First-principles data

- fluorinated wurtzite ZnO(10-10) with 11.9 F per nm², surface Zn atom (bonded to O and 2 F, and to F of the adsorbate; 0.8 Å below the adsorbate-free surface's top heavy atom) beside reacted F2 (split into 2 × F (on Zn)), 0.75 nm⁻² coverage: r2SCAN on r2SCAN+rVV10 geometries (remark: the surface is metastable, as it has a lower form; other products may be lower) Bader effective charge of zinc in the ground state 1.44 e, final-state Bader charge of Zn, including the core-hole charge 2.06 e